[r2SCAN] amorphous In-Zn oxide (In:Zn = 1:5), O atom (bonded to 1 In and 3 Zn; 3.59 Å from the defect) at an O vacancy holding two H (charge +2; as one H on metal and a hydroxyl; the missing O was bonded to 4 Zn; nearest metals Zn at 1.9 Å, Zn at 2.0 Å, Zn at 2.2 Å, Zn at 2.4 Å and Zn at 2.7 Å) (remark: such values missed their lab check; a learned potential made the glass): ¹⁷O quadrupolar coupling constant C_Q = 5.04 MHz, EFG asymmetry parameter η = 0.37
[r2SCAN] amorphous In-Ga-Zn oxide (In:Ga:Zn = 3:1:2), O atom (bonded to 3 In and 1 Zn; 3.06 Å from the defect) at interstitial H (charge -1; as H on metal; nearest metals Zn at 1.7 Å, In at 1.8 Å, In at 2.8 Å, In at 2.8 Å and Ga at 3.4 Å) (remark: such values missed their lab check; a learned potential made the glass; usually not the lowest form at this charge; the sign means little, as η is near 1): ¹⁷O quadrupolar coupling constant C_Q = -1.76 MHz, EFG asymmetry parameter η = 0.95
[HSE06 on r²SCAN geometries] amorphous form of Ga₂O₃, O atom (bonded to 3 Ga; 3.27 Å from the defect) at an O vacancy holding one H (charge +1; as H on metal; the missing O was bonded to 3 Ga; nearest metals Ga at 1.8 Å, Ga at 2.1 Å, Ga at 2.4 Å, Ga at 3.2 Å and Ga at 3.5 Å) (remark: such values missed their lab check; a learned potential made the glass): ¹⁷O quadrupolar coupling constant C_Q = 6.58 MHz
[r2SCAN] amorphous ternary oxide containing indium and gallium in a mole ratio of 1 to 2, O atom (bonded to 1 In and 1 Ga at 1.81 to 2.07 Å), pristine, quenched model 4 (remark: such values missed their lab check; a learned potential made the glass): ¹⁷O quadrupolar coupling constant C_Q = -5.85 MHz, EFG asymmetry parameter η = 0.89
[HSE06 on r²SCAN geometries] amorphous ternary oxide containing indium and zinc in a mole ratio of 5 to 1, O atom (bonded to 3 In; 2.65 Å from the defect) at an O vacancy holding one H (charge +1; as H on metal; the missing O was bonded to 3 In; nearest metals In at 1.9 Å, In at 2.0 Å, In at 2.1 Å, Zn at 3.5 Å and In at 3.5 Å) (remark: such values missed their lab check; a learned potential made the glass): ¹⁷O quadrupolar coupling constant C_Q = 6.44 MHz
[LAK on r²SCAN geometries] amorphous In-Ga-Zn-O (In:Ga:Zn = 10:1:1), O atom (bonded to 3 In and 1 Zn; 3.85 Å from the defect) at an O vacancy holding one H (charge +1; as H on metal; the missing O was bonded to 2 Ga and 1 Zn; nearest metals Ga at 1.8 Å, Zn at 1.9 Å, Ga at 2.8 Å, Ga at 3.2 Å and In at 3.5 Å) (remark: such values missed their lab check; a learned potential made the glass): ¹⁷O quadrupolar coupling constant C_Q = 2.60 MHz
[r2SCAN] InGaZnO₄ in a low-density amorphous state at 5.24 g/cm³, O atom (neighbours Ga at 1.84 Å (which has 4 O), Zn at 1.99 Å (4 O), In at 2.11 Å (5 O), In at 2.61 Å (4 O); 3.28 Å from the defect) at an O vacancy with one H 2.6 Å away (charge -1; as H on metal; the missing O was bonded to 2 In and 2 Zn; the metals nearest to the vacant site are In at 1.6 Å, In at 2.0 Å, Zn at 2.2 Å, Zn at 2.3 Å and Ga at 3.4 Å) (remark: such values missed their lab check; a learned potential made the glass; metals trap two of the electrons, and in HSE06 such forms are almost never as stable as charge +1): ¹⁷O quadrupolar coupling constant C_Q = -3.20 MHz, EFG asymmetry parameter η = 0.63
[r2SCAN] amorphous In-Ga-Zn-O (In:Ga:Zn = 5:1:6), O atom (of a hydroxyl; neighbours Zn at 2.05 Å (which has 4 O), In at 2.18 Å (6 O), In at 2.22 Å (5 O); H at 1.020 Å; 1.02 Å from the defect) at interstitial H (charge +1; as a hydroxyl; nearest metals Zn at 2.2 Å, In at 2.5 Å, Zn at 2.5 Å, In at 2.5 Å and In at 2.6 Å) (remark: such values missed their lab check; a learned potential made the glass): ¹⁷O quadrupolar coupling constant C_Q = -3.24 MHz, EFG asymmetry parameter η = 0.43
[r2SCAN] amorphous ternary oxide containing gallium and zinc in a mole ratio of 2 to 1, O atom (of a hydroxyl; neighbours Ga at 1.84 Å (which has 4 O), Zn at 2.00 Å (4 O); H at 0.973 Å; 0.97 Å from the defect) at interstitial H (charge +1; as a hydroxyl; nearest metals Ga at 2.5 Å, Zn at 2.6 Å, Ga at 3.2 Å, Zn at 3.3 Å and Ga at 3.3 Å) (remark: such values missed their lab check; a learned potential made the glass; includes a lasting rearrangement of the glass; the sign means little, as η is near 1): ¹⁷O quadrupolar coupling constant C_Q = 7.31 MHz, EFG asymmetry parameter η = 0.87
[HSE06 on r²SCAN geometries] amorphous ternary oxide containing gallium and zinc in a mole ratio of 5 to 1, O atom (bonded to 3 Ga; 2.50 Å from the defect) at an O vacancy with one H 2.1 Å away (charge -1; as H on metal; the missing O was bonded to 3 Ga; the metals nearest to the vacant site are Ga at 1.5 Å, Ga at 1.6 Å, Ga at 2.1 Å, Ga at 3.2 Å and Zn at 3.3 Å) (remark: such values missed their lab check; a learned potential made the glass; metals trap two of the electrons): ¹⁷O quadrupolar coupling constant C_Q = 5.37 MHz
[r2SCAN] amorphous In-Zn oxide (In:Zn = 2:1), O atom (bonded to 3 In and 1 Zn; 3.72 Å from the defect) at an O vacancy with one H 2.8 Å away (charge -1; as H on metal; the missing O was bonded to 3 In; the metals nearest to the vacant site are In at 1.4 Å, Zn at 2.0 Å, Zn at 2.4 Å, In at 2.5 Å and Zn at 3.2 Å) (remark: such values missed their lab check; a learned potential made the glass; the structure isn't a minimum in HSE06; it may ionize in a larger cell; metals trap two of the electrons, and in HSE06 such forms are almost never as stable as charge +1): ¹⁷O quadrupolar coupling constant C_Q = -2.25 MHz, EFG asymmetry parameter η = 0.70
[HSE06 on r²SCAN geometries] amorphous In-Ga-Zn-O (In:Ga:Zn = 5:1:3), O atom (bonded to 2 In and 2 Zn at 2.01 to 2.18 Å), pristine, quenched model 5 (remark: such values missed their lab check; a learned potential made the glass): ¹⁷O quadrupolar coupling constant C_Q = 2.00 MHz
[LAK on r²SCAN geometries] amorphous In-Ga-Zn-O (In:Ga:Zn = 3:2:1), O atom (bonded to 1 In and 2 Ga; 3.16 Å from the defect) at interstitial H (charge +1; as a hydroxyl; nearest metals Ga at 2.4 Å, Zn at 2.5 Å, Ga at 2.8 Å, Zn at 2.9 Å and Ga at 3.1 Å) (remark: such values missed their lab check; a learned potential made the glass): ¹⁷O quadrupolar coupling constant C_Q = 4.70 MHz
[HSE06 on r²SCAN geometries] amorphous ternary oxide containing gallium and zinc in a mole ratio of 1 to 2, O atom (bonded to 1 Ga and 2 Zn at 1.84 to 1.94 Å) (the higher in coupling of 2 such), pristine, quenched model 5 (remark: such values missed their lab check; a learned potential made the glass): ¹⁷O quadrupolar coupling constant C_Q = 5.49 MHz
[r2SCAN] amorphous ternary oxide containing indium and gallium in a mole ratio of 2 to 1, O atom (bonded to 4 In; 3.95 Å from the defect) at an O vacancy (charge 0; the missing O was bonded to 2 In and 1 Ga; nearest metals Ga at 1.7 Å, In at 1.9 Å, In at 2.4 Å, In at 3.0 Å and Ga at 3.1 Å) (remark: such values missed their lab check; a learned potential made the glass): ¹⁷O quadrupolar coupling constant C_Q = -2.36 MHz, EFG asymmetry parameter η = 0.43
[HSE06 on r²SCAN geometries] amorphous In-Ga-Zn-O (In:Ga:Zn = 1:3:2), O atom (bonded to 1 In and 2 Ga; 3.80 Å from the defect) at interstitial H (charge +1; as a hydroxyl; nearest metals Zn at 2.3 Å, Ga at 2.3 Å, Zn at 2.8 Å, Ga at 2.9 Å and Ga at 3.0 Å) (remark: such values missed their lab check; a learned potential made the glass; includes a lasting rearrangement of the glass): ¹⁷O quadrupolar coupling constant C_Q = 5.35 MHz
[LAK on r²SCAN geometries] amorphous In-Ga oxide (In:Ga = 1:5), O atom (bonded to 3 Ga; 1.62 Å from the defect) at an O vacancy holding two H (charge +2; as one H on metal and a hydroxyl; the missing O was bonded to 1 In and 2 Ga; nearest metals Ga at 1.8 Å, Ga at 1.9 Å, In at 2.5 Å, Ga at 3.2 Å and Ga at 3.6 Å) (remark: such values missed their lab check; a learned potential made the glass): ¹⁷O quadrupolar coupling constant C_Q = 2.60 MHz
[HSE06 on r²SCAN geometries] amorphous ternary oxide containing indium and gallium in a mole ratio of 1 to 1, O atom (bonded to 3 Ga; 1.54 Å from the defect) at interstitial H (charge -1; as a hydroxyl; nearest metals Ga at 2.3 Å, Ga at 2.6 Å, In at 2.6 Å, Ga at 2.7 Å and In at 2.7 Å) (remark: such values missed their lab check; a learned potential made the glass; metals trap two of the electrons, and in HSE06 such forms are almost never as stable as charge +1; includes a lasting rearrangement of the glass): ¹⁷O quadrupolar coupling constant C_Q = 4.77 MHz
[r2SCAN] amorphous In-Ga-Zn-O (In:Ga:Zn = 4:1:1), O atom (bonded to 4 In; 2.71 Å from the defect) at an O vacancy holding one H (charge -1; as H on metal; the missing O was bonded to 4 In; nearest metals In at 1.8 Å, In at 2.1 Å, In at 2.5 Å, In at 2.5 Å and Ga at 3.4 Å) (remark: such values missed their lab check; a learned potential made the glass; it may ionize in a larger cell; metals trap two of the electrons, and in HSE06 such forms are almost never as stable as charge +1; the sign means little, as η is near 1): ¹⁷O quadrupolar coupling constant C_Q = -2.49 MHz, EFG asymmetry parameter η = 0.92
[HSE06 on r²SCAN geometries] amorphous ternary oxide containing gallium and zinc in a mole ratio of 1 to 1, O atom (bonded to 2 Ga and 2 Zn; to 3 Ga and 1 Zn without the defect; 1.51 Å from the defect) at an O vacancy holding one H (charge +1; as H on metal; the missing O was bonded to 1 Ga and 3 Zn; nearest metals Zn at 2.0 Å, Zn at 2.0 Å, Ga at 2.1 Å, Zn at 2.1 Å and Ga at 3.2 Å) (remark: such values missed their lab check; a learned potential made the glass): ¹⁷O quadrupolar coupling constant C_Q = -4.06 MHz
[HSE06 on r²SCAN geometries] amorphous In-Ga-Zn-O (In:Ga:Zn = 1:2:1), O atom (bonded to 2 In and 1 Ga; 1.85 Å from the defect) at interstitial H (charge +1; as a hydroxyl; nearest metals Ga at 2.3 Å, Ga at 2.4 Å, In at 2.8 Å, Ga at 2.9 Å and In at 3.0 Å) (remark: such values missed their lab check; a learned potential made the glass; includes a lasting rearrangement of the glass; the sign means little, as η is near 1): ¹⁷O quadrupolar coupling constant C_Q = 4.47 MHz
[LAK on r²SCAN geometries] amorphous ternary oxide containing indium and zinc in a mole ratio of 1 to 1, O atom (bonded to 3 In and 1 Zn; 2.61 Å from the defect) at an O vacancy holding one H (charge -1; as H on metal; the missing O was bonded to 1 In and 3 Zn; nearest metals Zn at 2.2 Å, Zn at 2.2 Å, Zn at 2.2 Å, In at 2.3 Å and Zn at 2.7 Å) (remark: such values missed their lab check; a learned potential made the glass; it may ionize in a larger cell; metals trap two of the electrons, and in HSE06 such forms are almost never as stable as charge +1): ¹⁷O quadrupolar coupling constant C_Q = 3.18 MHz
[HSE06 on r²SCAN geometries] amorphous In-Ga-Zn-O (In:Ga:Zn = 2:1:2), O atom (bonded to 2 In, 1 Ga and 1 Zn; 2.91 Å from the defect) at an O vacancy (charge 0; the missing O was bonded to 1 In, 1 Ga and 1 Zn; nearest metals Ga at 1.6 Å, In at 1.6 Å, Zn at 2.0 Å, In at 3.3 Å and Zn at 3.4 Å) (remark: such values missed their lab check; a learned potential made the glass): ¹⁷O quadrupolar coupling constant C_Q = 2.34 MHz
[LAK on r²SCAN geometries] amorphous In-Ga-Zn-O (In:Ga:Zn = 2:3:1), O atom (of a hydroxyl; neighbours In at 2.22 Å (which has 6 O), In at 2.23 Å (6 O), In at 2.27 Å (6 O); H at 0.989 Å; 0.99 Å from the defect) at interstitial H (charge -1; as a hydroxyl; nearest metals In at 2.6 Å, In at 2.7 Å, In at 2.7 Å, In at 2.8 Å and In at 2.9 Å) (remark: such values missed their lab check; a learned potential made the glass; it may ionize in a larger cell; metals trap two of the electrons, and in HSE06 such forms are almost never as stable as charge +1; includes a lasting rearrangement of the glass): ¹⁷O quadrupolar coupling constant C_Q = -5.37 MHz, EFG asymmetry parameter η = 0.35
[HSE06 on r²SCAN geometries] amorphous In-Ga-Zn-O (In:Ga:Zn = 3:1:1), O atom (bonded to 4 In at 2.13 to 2.35 Å), pristine, quenched model 8 (remark: such values missed their lab check; a learned potential made the glass): ¹⁷O quadrupolar coupling constant C_Q = 2.77 MHz
[r2SCAN] amorphous In-Ga-Zn-O (In:Ga:Zn = 2:1:1), O atom (bonded to 2 In and 2 Zn at 1.91 to 2.33 Å), pristine, quenched model 8 (remark: such values missed their lab check; a learned potential made the glass): ¹⁷O quadrupolar coupling constant C_Q = 3.21 MHz, EFG asymmetry parameter η = 0.69
[HSE06 on r²SCAN geometries] amorphous In-Ga-Zn-O (In:Ga:Zn = 2:1:3), O atom (bonded to 1 In and 3 Zn; 3.21 Å from the defect) at an O vacancy (charge 0; the missing O was bonded to 1 In and 3 Zn; nearest metals In at 1.4 Å, Zn at 1.9 Å, Zn at 2.0 Å, Zn at 2.2 Å and Zn at 3.2 Å) (remark: such values missed their lab check; a learned potential made the glass): ¹⁷O quadrupolar coupling constant C_Q = 2.84 MHz
[HSE06 on r²SCAN geometries] amorphous In-Ga-Zn-O (In:Ga:Zn = 1:3:6), O atom (neighbours Ga at 1.81 Å (which has 3 O), Ga at 1.88 Å (4 O), Zn at 1.98 Å (4 O); 2.61 Å from the defect) at an O vacancy holding two H (charge 0; as two H on metals; the missing O was bonded to 2 Ga and 1 Zn; nearest metals Ga at 1.8 Å, Ga at 1.9 Å, Zn at 2.5 Å, Ga at 2.6 Å and Zn at 3.2 Å) (remark: such values missed their lab check; a learned potential made the glass): ¹⁷O quadrupolar coupling constant C_Q = 5.24 MHz, EFG asymmetry parameter η = 0.36
[r2SCAN] amorphous In-Zn oxide (In:Zn = 1:2), O atom (bonded to 1 In and 4 Zn; 2.83 Å from the defect) at an O vacancy holding one H (charge -1; as H on metal; the missing O was bonded to 2 In and 2 Zn; nearest metals Zn at 1.9 Å, In at 2.1 Å, In at 2.3 Å, Zn at 2.7 Å and Zn at 3.2 Å) (remark: such values missed their lab check; a learned potential made the glass; it may ionize in a larger cell; metals trap two of the electrons, and in HSE06 such forms are almost never as stable as charge +1): ¹⁷O quadrupolar coupling constant C_Q = 1.12 MHz, EFG asymmetry parameter η = 0.72